First-principles data

A surface Zr atom (bonded to 6 O, and to O of the adsorbate; 1.3 Å below the adsorbate-free surface's top heavy atom) beside intact adsorbed MeSO3H on hydroxylated monoclinic ZrO2(-111), with 4.5 bridging OH per nm² (coverage 0.75 per nm²) was studied in r2SCAN ΔSCF on r2SCAN+rVV10 geometries (remark: its lab check passed, but had no case like this; at best metastable, as a reacted form is lower; a bond of the surface opens; less sure for a transition metal in a compound), where its Zr 3d5/2 chemical shift referenced to the substrate's own Zr 3d5/2 line equals 0.38 eV, its Zr 3d5/2 XPS shift due to initial-state effects, measured from the substrate's own peak equals 0.32 eV and its relaxation contribution to the Zr 3d5/2 chemical shift with respect to the substrate peak equals 0.06 eV.